CsBi(SO4)2 (R-3, no. 148) by DFT-r2SCAN -> V/N 16.9 Å^3/atom
TaNbPd2 (P4/mmm, no. 123) by DFT-r2SCAN -> V/N 16.1 Å^3/atom
Rb3Cu2NiCl9 (P-3m1, no. 164) by r2SCAN+U -> V/N 23.0 Å^3/atom
NaLi2Np2O7 (I4/mmm) by DFT-r2SCAN -> V/N 13.2 Å^3/atom